Simulation summary

Calculations on Li$_{2}$AgF$_{3}$ [P-3m1] (pressure: 3 GPa) with LDA yield a median optical transition energy of 8.377 eV.